First-principles data

hybrid DFT (HSE06) run on CaCo2(PO4)2 (C2/c) finished: largest absolute integrated magnetization in any Co atomic sphere = 2.64 Bohr magnetons
DFT (r2SCAN) run on HfTi₂C₃ (Immm) finished: hafnium 5d density of states at the Fermi energy per eV per hafnium atom = 0.081, titanium 3d density of states at the Fermi energy per eV per titanium atom = 0.12, carbon 2p density of states at the Fermi energy per eV per carbon atom = 0.14